| crystal | space group | system | method | remark | result |
|---|---|---|---|---|---|
| a-Si2N2O (NH2: 1.7 nm⁻², OH: 3.4 nm⁻², NH: 3.4 nm⁻²) | - | reaction N-H* + AsH3 → N-AsH2* + H2, cell footprint 1.18 nm², gas pressure set to 10 Pa | transition-state theory on optB88-vdW//r2SCAN+rVV10 | r2SCAN+rVV10 missed its lab check on sticking probabilities; its edge-sharing tetrahedra may be unusually reactive; one patch of a glass that a learned potential made; the slab has a lower form; with estimated vibrations | log10 of the net turnover frequency in s⁻¹ at 150 °C, neglecting competing reactions -20.7; log10 of the net turnover frequency in s⁻¹ at 250 °C, neglecting competing reactions -16.6; log10 of the net turnover frequency in s⁻¹ at 350 °C, neglecting competing reactions -13.7; log10 of the net turnover frequency in s⁻¹ at 450 °C, neglecting competing reactions -11.7 |
| gas-phase reaction Si(CH3)3(OCH3) + Si(OH)(OSiH3)3 → Si(CH3)3(OSi(OSiH3)3) + CH3OH | - | second reactant: a molecular model of a lone silanol; surface modeled: silica | ωB97X-D3(BJ) | - | entropy of activation at 298 K with respect to the free reactants (singlet channel, 1 bar standard state) -226.6 J/(mol K); ΔZPE‡ (singlet, relative to separated reactants) 6.3 kJ mol⁻¹ |
| Zn impurity in the Σ17 (410)/[001] symmetrical tilt grain boundary of fcc Cu | - | 0.79 nm² per solute atom | r²SCAN | this method missed its lab check | segregation energy at the preferred site with respect to the substitutional position in bulk Cu (negative = exothermic) -0.19 eV |
| splitting of the silicon model compound SiH2(OH)-SiH2SiH3 at the Si-Si bond by the F⁻ anion in water | - | 1 M etchant, 3 more waters treated explicitly, associative channel | PBE0-D3(BJ)/SMD//B3LYP-D4 | this method missed its lab check; the change with temperature is unreliable | log10 of the per-bond transition state theory rate in s⁻¹ at 80 °C in 1 M etchant 3.5 |
| bare NiAl(110) | - | reaction aniline → C6H6N* + H* (by C-H scission), 0.92 nm² cell, gas at 10 Pa | transition-state theory on optB88-vdW//r2SCAN+rVV10 | r2SCAN+rVV10 missed its lab check on sticking probabilities; with estimated vibrations | base-10 logarithm of the unimolecular rate constant from the adsorbed state in s⁻¹ at 250 °C 0.9 |
| gas-phase InHCl fragmenting into InCl and atomic hydrogen | - | - | CCSD(T)//ωB97X-D3(BJ) | not checked against measurements | bond strength (BDE, 0 K) 0.72 eV |
| first intermediate in the aqueous cleavage of the Si-O bond of Si(OSi(OH)3)(OH)2-OSi(OH)3 (a cluster model of SiO2) by water | - | 3 further explicit waters, in pure water, associative path; at this point: adduct | ωB97M-V/SMD//B3LYP-D4 | - | bond order (Wiberg) of the Si–O linkage to the departing fragment 0.62; IAO partial charge of the central Si 1.87 e; net atomic charge of the leaving O from IAO population analysis -1.02 e |
| Cl-covered Pt(111) (5.6 Cl atoms per nm² on the terrace) | - | etch step *PtCl + *Cl → PtCl2(g) (the Pt is an adatom, and takes Cl from the terrace), 1.07 nm² supercell | transition-state theory on rev-vdW-DF2//r2SCAN+rVV10 | not checked against measurements; its electronic state is in doubt; the products lie above the transition state; the saddle may be that of another motion | log10 of the rate coefficient for barrier crossing in s⁻¹ at 25 °C 11.2; log10 of the rate coefficient for barrier crossing in s⁻¹ at 250 °C 11.8; log10 of the rate coefficient for barrier crossing in s⁻¹ at 600 °C 12.1 |
| TiSi(210) surface reaction SiHI2* → SiHI* + I* (Si-terminated slab, cell edges b < c < a) | - | - | rev-vdW-DF2 | not checked against measurements; a bond is so stretched that an adsorbate may be little more than its pieces | ΔEr (each adsorbed species calculated separately) -0.09 eV |
| gas-phase dissociation TaCl4(StBu) → TaCl4 + StBu | - | - | B2GP-PLYP-D3(BJ)//ωB97X-D3(BJ) | not checked against measurements | bond strength (BDE, 0 K) 2.97 eV |
| gas-phase reaction MoO2(Me-amd)2 → MoO(Me-amd)2 + O | - | Me-amd: N,N'-dimethylacetamidinato | a collision-limit estimate on CCSD(T)//PBE0-D3(BJ) | not checked against measurements | upper-limit estimate of log10(k∞ / s⁻¹) at T = 200 °C -38.2; upper-limit estimate of log10(k∞ / s⁻¹) at T = 300 °C -28.6; upper-limit estimate of log10(k∞ / s⁻¹) at T = 400 °C -21.9 |
| Si(100)-(2×1), with one H on each dimer atom | - | etch step (*Ge)2(*SiH)SiH + H(g) → (*Ge)(*SiH)SiH2 + *Ge• (H• breaking the Si-Ge back bond, from the Si side; Ge in place of two of the site's Si neighbours), 1.18 nm² cell | r2SCAN+rVV10 | this method missed its lab check on barriers; no saddle was found; semilocal DFT tends to lower or remove radicals' barriers | activation energy from the initial state 0.00 eV |
| 4% biaxially tensile-strained free-standing ML 2H-WSe2 containing one W_Se defect | - | - | HSE06 | not checked against measurements | formation energy when neutral (from bcc W and solid Se) 6.01 eV; formation energy at q = 0 under tungsten-rich conditions 5.10 eV; formation energy at q = 0 under selenium-rich conditions 7.81 eV |
| clean Ru(0001) surface | - | TaCl5 adsorbed, surface cell area 1.01 nm² | transition-state theory on rev-vdW-DF2//r2SCAN+rVV10 | this method missed its lab check on desorption | activation energy of non-dissociative desorption at 250 °C (Arrhenius) 3.37 eV; 150 °C rate constant for desorption as the intact molecule, as log10(k/s⁻¹) -22.5; 250 °C rate constant for desorption as the intact molecule, as log10(k/s⁻¹) -14.8; 350 °C rate constant for desorption as the intact molecule, as log10(k/s⁻¹) -9.6; 450 °C rate constant for desorption as the intact molecule, as log10(k/s⁻¹) -5.9 |
| a free-standing (100) film of 6 cation layers cut from θ (C2/m) Al2O3 | - | indexed on a 11.8 × 2.9 × 5.6 Å cell, bare | r2SCAN+rVV10 | not checked against measurements | interlayer spacing between cation layers 1 and 2 (numbered from the surface, averaged over both faces) 2.838 Å; interlayer spacing between cation layers 2 and 3 (numbered from the surface, averaged over both faces) 2.843 Å; interlayer spacing between cation layers 3 and 4 (numbered from the surface, averaged over both faces) 2.842 Å |
| gas-phase CH2FCHF fragmenting into C2H3F and atomic fluorine | - | parent molecule: 1,2-difluoroethyl radical | B2GP-PLYP-D3(BJ)//ωB97X-D3(BJ) | not checked against measurements | bond strength (BDE, 0 K) 1.93 eV |
| 4H-SiC (P63mc) with Bi on 2.08% of the C sites (1.0×10²¹ cm⁻³) | - | periodic array of neutral dopants, site beside 4 Si (hexagonal), at the undoped r2SCAN lattice, site symmetry 3m, no spin-orbit coupling | HSE06 on r2SCAN geometries | this method missed its lab check; another form is close in energy, and other methods may prefer it | computed ΔEg (undoped host, same electron density, jellium background) -0.034 eV; electron optical mass in the jellium-doped pure host at equal carrier density 0.416 m0; unscreened ħω_p (undoped host, same electron count, jellium background) 1.83 eV |
| polar orthorhombic HfO2 (space group Pca2_1) with 12.5% of the cations replaced by Lu and 12.5% by Nb | - | zero pressure, single Hf24Lu4Nb4O64 SQS realization, uniform (no nucleation or domain walls) switching through the tetragonal phase | LDA | the same calculation in r2SCAN+rVV10 missed its lab check; real films switch at far lower fields | intrinsic Ec from the steepest slope of the path (forward) 14.5 MV/cm; Ec,int from the path's maximum slope, backward direction 15.7 MV/cm |
| gaseous MoF2Cl⁺ | - | triplet, cation of: chlorodifluoromolybdenum | B2GP-PLYP-D3(BJ)//ωB97X-D3(BJ) | the singlet is spin-contaminated, so the true gap is probably about twice this | singlet energy relative to the triplet (without ZPE) 0.30 eV |
| HCOO adsorbed on Mo(110) precovered with 8.9 Cl per nm² | - | 1.12 nm² cell | optB88-vdW//rev-vdW-DF2 | the same calculation in rev-vdW-DF2 missed its lab check on clean surfaces; the layer rearranges into a higher form than its reference, and a lower one may exist | E_form (ref. H2O(g), CH4(g), H2(g)) 1.56 eV; coverage-induced change in adsorption energy from the clean surface (positive if weaker) 1.81 eV |
| GaAs | F-43m | ordered alloy with B on 1 of 8 Ga sites, neutral Ga7BAs8 cell of symmetry F-43m, in shear on (111) along [11-2], other stresses relaxed | r²SCAN | - | E_strain at shear strain γ = 1.4% 0.6 meV/atom; E_strain at shear strain γ = 3.5% 3.5 meV/atom; E_strain at shear strain γ = 7% 13.3 meV/atom; E_strain at shear strain γ = 10.5% 28.7 meV/atom; E_strain at shear strain γ = 14% 48.9 meV/atom; E_strain at shear strain γ = 17.5% 73.1 meV/atom |
| amorphous In-Ga-Zn oxide (In:Ga:Zn = 2:3:1) | - | In atom (bonded to 6 O; 2.60 Å from the defect) at interstitial H (charge -1; as a hydroxyl; nearest metals Ga at 2.4 Å, In at 2.6 Å, Ga at 2.6 Å, In at 3.0 Å and Zn at 3.1 Å) | HSE06 on r2SCAN geometries | such values missed their lab check, which had only other elements; a learned potential made the glass; metals trap two of the electrons, and in HSE06 such forms are almost never as stable as charge +1; the sign means little, as η is near 1 | ¹¹⁵In quadrupole coupling C_Q (eQV_zz/h) -114 MHz |
| Te-doped Si (Fd-3m, 3.12 at.% substitutional Te, 1.5×10²¹ cm⁻³) | - | periodic charge-neutral doping, pristine r2SCAN lattice constants, SOC not included | HSE06 on r2SCAN geometries | not checked against measurements | Fermi level position above the CBM (pristine host, same electron density, compensating jellium) 0.551 eV |
| amorphous In-Ga-Zn-O (In:Ga:Zn = 1:3:6) | - | O atom (bonded to 2 In and 1 Zn; to 1 In, 1 Ga and 2 Zn without the defect; 2.03 Å from the defect) at an O vacancy (charge +2; the missing O was bonded to 2 In, 1 Ga and 1 Zn; nearest metals In at 2.0 Å, Zn at 2.2 Å, Ga at 2.3 Å, In at 2.7 Å and Zn at 3.3 Å) | r²SCAN | such values missed their lab check; a learned potential made the glass; includes a lasting rearrangement of the glass | ¹⁷O C_Q 5.26 MHz; electric-field-gradient (EFG) asymmetry η 0.64 |